First-principles data

Task: estimate the GGA-PBEsol result for Ca4BiSe2Cl (#139).
Answer: formation energy -1.7 eV per atom

Task: estimate the PET-OMat-S (machine-learned potential) result for copper indium diselenide (#12).
Answer: formation energy -0.3 eV per atom
In the lab, CuInSe2 (I-42d) shows a formation enthalpy of -0.52 eV/atom.